DFT results

| Crystal | System | Method | Remark | Result |
|---|---|---|---|---|
| Si0.5Ge0.5(100), with OH on each dimer's Si and H on its Ge, on alternate sides of the row | surface Ge atom (bonded to H and 3 Si; 1.6 Å below the surface's top heavy atom) | HSE06 ΔSCF on r2SCAN+rVV10 geometries | one random arrangement of the alloy; a 3p hole stands in for the 3d one | core-level Ge 3d5/2 binding energy (from the vacuum level, calibrated to one measured line) 33.62 eV; core-level Ge 3d5/2 binding-energy shift (relative to the substrate's own line) 0.20 eV |
| gaseous germanium dichloride (GeCl2) | Ge atom (bonded to 2 Cl), isolated molecule | PBEsol ΔSCF on r2SCAN+rVV10 geometries | a 3p hole stands in for the 3d one | core-level Ge 3d5/2 binding energy (from the vacuum level, calibrated to one measured line) 38.44 eV; core-level Ge 3d5/2 binding-energy shift (relative to Ge bonded to 4 H in gaseous GeH4) 1.59 eV |
| bare Ir(111) | Ge atom (in GeH3; bonded to 3 H, and to Ir of the surface) of the adsorbed product of the step GeH4 → GeH3* + H*, coverage 0.98 per nm² | RPBE ΔSCF on r2SCAN+rVV10 geometries | its lab check passed, but had no case like this; a 3p hole stands in for the 3d one; the product may have lower forms | core-level Ge 3d5/2 binding energy (from the Fermi level, calibrated to one measured line) 28.74 eV |
| bare Ge(100), with buckled dimers (p(2×2)) | surface Ge atom (bonded to 3 Ge, and to Al of the adsorbate; 0.2 Å below the adsorbate-free surface's top heavy atom; one of 2 alike) beside reacted AlMe2Cl (split into CH3AlCl (on Ge) and CH3 (on Ge)), coverage 0.78 per nm² | HSE06 ΔSCF on r2SCAN+rVV10 geometries | its lab check passed, but had no case like this; a 3p hole stands in for the 3d one; other products may be lower | core-level Ge 3d5/2 binding energy (from the vacuum level of the adsorbate-free surface, calibrated to one measured line) 33.28 eV; core-level Ge 3d5/2 binding-energy shift (relative to the substrate's own line) -0.54 eV |